Calculated properties

Compound	Symmetry	System	Theory	Remark	Result
gaseous CH3N(CH3)SiH2OSiH2OSiH2OH	-	-	ωB97X-D3(BJ)	-	μ 2.79 D
amorphous phase of In-Ga-Zn-O with 3:1:1 cation stoichiometry	-	Ga atom (bonded to 4 O at 1.81 to 1.91 Å), defect-free quenched configuration #2	r2SCAN with semicore states	such values missed their lab check; a learned potential made the glass	NQCC C_Q for Ga-71 -15.8 MHz
hydroxylated monoclinic ZrO2(-111), with 4.5 bridging OH per nm²	-	HfCl4 adsorbed on a full inhibitor layer of (dimethylamino)trimethylsilane (bound by SiMe3(NMe2) + H* → SiC3H9* + C2H7N; 3.0 per nm²), less one molecule per cell,, 1.33 nm² cell, gas at 10 Pa	transition-state theory on r2SCAN+rVV10	not checked against measurements; with estimated vibrations	log10 of the equilibrium fractional coverage by the intact molecule at 250 °C, ignoring reactions 0.0
zinc-blende GeSi	F-43m	V on Ge's site, ordered model, charge -1, 2 unpaired electrons, no free-carrier scattering, 1e20 defects/cm³	HSE06 (partly with r2SCAN force constants) + T-matrix and Boltzmann transport	the same calculation in r2SCAN missed its lab check on dopants that give free carriers; leaves out scattering by the defect's spin or reorientation; from a small supercell, whose images affect the defect strongly; the real, disordered material conducts heat much less well	κ_lat at 300 K with the defects modeled as pure mass disorder 117 W m⁻¹ K⁻¹; lattice thermal conductivity at 300 K with defect scattering from force-constant changes only 54.4 W m⁻¹ K⁻¹
YPd₂Ge	Pnma, No. 62	crystal structure from r²SCAN, lattice constants ordered c < b < a	r2SCAN + Boltzmann transport with a constant mean free path	this method missed its lab check; the bands' parts of the mean Hall coefficient nearly cancel, so unequal scattering could change even its sign; so anisotropic that a polycrystal's value can lie far from the mean	apparent carrier density 1/(e·abs(⟨RH⟩)) at 295 K 1.85 ×10²² cm⁻³; μH/λ at 295 K (mean free path λ in nm) 1.05 cm² V⁻¹ s⁻¹
hydrolysis of SiH₂(GeH₃)–GeH₃ (a cluster mimicking SiGe) at the Si–Ge bond promoted by HF(aq)	-	3 more waters included explicitly, 1 mol dm⁻³ etchant, proceeds directly with no adduct	ωB97M-V/C-PCM//B3LYP-D4	this method missed its lab check; the change with temperature is unreliable; ωB97M-V's barriers for Ge and SiGe are far above those from measured etch rates	log10 of the Eyring rate constant per bond (s⁻¹) at 80 °C and 1 M etchant -8.8
a-Ga₂O₃	-	O atom (bonded to 3 Ga at 1.85 to 1.92 Å), defect-free quenched configuration #1	HSE06 on r2SCAN geometries	such values missed their lab check; a learned potential made the glass	¹⁷O quadrupole coupling C_Q (eQV_zz/h) 5.21 MHz
the reaction Mo(cyclo[CCHCHCHCHCH])* → Mo* + cyclo[CCHCHCHCHCH]* on Mo(321) precovered with 7.2 C per nm²	-	1.11 nm² cell	rev-vdW-DF2	this method puts whole depositions too far uphill; the surface itself rearranges; the layer rearranges into a higher form than its reference, and a lower one may exist	ΔEr (each adsorbed species calculated separately) -0.17 eV
the gas-phase reaction MoCl5(NHMe) → MoCl5 + NHMe	-	-	ωB97M(2)//PBE0-D3(BJ)	not checked against measurements	bond dissociation energy at 298 K (as an enthalpy) 166.8 kJ/mol
gaseous (tert-butyl)tris(dimethylamido)tin (Sn(tBu)(NMe2)3)	-	C atom (bonded to 3 H and N; one of 6 alike), isolated gas-phase molecule	r2SCAN on r2SCAN+rVV10 geometries	-	net Bader charge of the carbon atom in the ground state 0.42 e; Bader charge of C with the core hole (hole charge included) -0.73 e; initial-state C 1s CLS range over like atoms (max − min) 0.26 eV
gas-phase reaction [BCl2(NEtMe)]2 → 2 BCl2(NEtMe)	-	-	ωB97M(2)//PBE0-D3(BJ)	not checked against measurements	dissociation enthalpy at 298 K 66.3 kJ/mol
wurtzite ZnO doped with 66.7% Mg on the cation sites	-	(0001) film, εxx = εyy = -3%, single SQS cell (Mg₃₂Zn₁₆O₄₈)	LDA	not checked against measurements	longitudinal acoustic velocity along c (open circuit) 8.13 km s⁻¹